Simulation summary

* surface reaction Ru(acac)2(CO)2* -> Ru(acac)(CO)2* + acac* on the (0001) surface of Ru precovered with 5.7 CO per nm², 1.59 nm² cell, acac: acetylacetonate: rev-vdW-DF2 (remark: this method missed its lab check on clean surfaces' barriers; a lower path may have been missed; any barrier to entering the layer is left out; DFT didn't follow the whole path) energy of the transition state relative to the gas-phase reactant -1.91 eV
* reaction HCOOH* → HCO* + OH* on Ir(111) precovered with 1.9 hfac per nm², 1.61 nm² cell, hfac: hexafluoroacetylacetonate: rev-vdW-DF2 (remark: this method missed its lab check on clean surfaces' barriers; any barrier to entering the layer is left out) energy of the transition state relative to the gas-phase reactant -0.27 eV
* reaction MoH2Cp2* → MoH2(Cp)* + (Cp)* on Mo(110): r2SCAN+rVV10//rev-vdW-DF2 (remark: the same calculation in rev-vdW-DF2 missed its lab check; it probably has a faster way to split) energy of the transition state relative to the gas-phase reactant -4.72 eV
* reaction Rh(C2H4)2(acac)* → Rh(CH3C(O)CHC(CH2)O)(C2H4)2* + H* on Rh(211) precovered with 11.2 H per nm², 1.78 nm² cell, acac: acetylacetonate: optB88-vdW//rev-vdW-DF2 (remark: the same calculation in rev-vdW-DF2 missed its lab check on clean surfaces' barriers; any barrier to entering the layer is left out) energy of the transition state relative to the gas-phase reactant -1.51 eV
* the reaction Co(Me-amd)2* → Co(CH3NC(CH2)NCH3)(Me-amd)* + H* on Si-terminated CoSi2(111) precovered with 8.1 Cl per nm², 1.49 nm² cell, Me-amd: N,N'-dimethylacetamidinate: r2SCAN+rVV10//rev-vdW-DF2 (remark: the same calculation in rev-vdW-DF2 missed its lab check on clean surfaces' barriers; the surface itself rearranges; may be bound too weakly, as this method favours another spin) energy of the transition state relative to the gas-phase reactant 0.71 eV